First-principles data

With r²SCAN, we obtain for a (11-20) slab of Ru2CoCu (P-6m2) (7.8 Å film) a magnetic moment per atom of 0.78 Bohr magnetons per atom.
With HSE, we obtain for the (11-20) surface of Be2Zn3Se5 (R3m) (5.8 Å film) a mean nearest-neighbour distance of 2.294 Å, a film thickness (nucleus to nucleus) of 4.389 Å and a shortest interatomic distance of 2.151 Å.
Calculations on Mn2Ge (I4/mmm) with GGA-PBEsol yield a cell volume per atom of 12.7 Å3/atom.
With TM, we obtain for HfZrO4 (I4_1/a) a cell volume per atom of 11.2 Å3/atom.
With GGA-PBEsol, we obtain for a (100) slab of Ba3Al2Ge2 (Immm) (4.3 Å film) a density of states within about 0.2 eV of the Fermi energy of 1.112 states/eV per atom.
Calculations on a neutral Pd-on-Mn antisite in HfMnPd6 (P4/mmm) (32-atom cell, from the pure elements) with r2SCAN+rVV10 yield a defect formation energy of 1.53 eV.
Calculations on a neutral platinum monovacancy (next to 12 Pt) in Pt7Sb (Fm-3m) (32-atom cell) with GGA-PBEsol yield a density of states within about 0.4 eV of the Fermi energy of 0.981 states/eV per atom.
Calculations on Ag substituting for Pd (next to 2 Co, 5 Ni and 5 Pd) in Co2Pd3Ni3 (Cm) (1 in 9) with GGA-PBEsol yield a ΔE_sub of 0.48 eV.